Simulation summary

PBE+U predicts that Ba2O6TiZr (No. 225) (remark: doubtful: it includes the strain energy of another functional's geometry) has a mixing energy relative to BaTiO3 and BaZrO3 in the Pm-3m structure of -5.352 meV per atom.